{"formula": "cubic magnesia", "sg": "Fm3̄m", "case": "Pd_Mg, charge -1, spin 1/2, about D4h symmetry, nucleus: Mg with 6 O at 2.09 to 2.13 Å, 2.95 Å from the atom with the most spin, mean of 4 alike", "xc": "PBEsol on HSE06 geometries", "quadrupole coupling eQVzz/h of ²⁵Mg [MHz]": -1.38, "net spin on the atom (in its Voronoi cell) [electrons]": -0.002}